DFT results

[r2SCAN+rVV10] orthorhombic iridium copper sulfide (IrCuS4) (space group Cmmm, orthorhombic): formation energy = -0.11 eV/atom
[PBEsol] hexagonal Zr6RuTeSe (space group P-6, hexagonal): formation energy = -0.71 eV/atom
[PBEsol] orthorhombic indium yttrium oxide (InYO2) (space group Cccm, orthorhombic): formation energy = -1.99 eV/atom
[r2SCAN+D3(BJ)] C18H4F4N4S4 (space group P-1): formation energy = -0.17 eV/atom
[r2SCAN] MnGe3SSe3 (space group Cm) (remark: not the ground state): formation energy = -0.33 eV/atom
[LAK] tetragonal intermetallic Ni4Al (space group I4/m, tetragonal) (remark: doubtful: it includes the strain energy of another functional's geometry): formation energy = -0.18 eV/atom
[PBEsol] hexagonal HfB2: formation energy = -1.10 eV/atom; vs expt.: formation enthalpy = -80 kcal/mol (298 K)
[HSE06] tetragonal AgAl3As2Se2 (space group P-4m2, tetragonal): formation energy = -0.69 eV/atom